{"compound": "Cd3BN3", "space_group": "#123", "method": "PBEsol", "volume per atom [A^3/atom]": 13.3}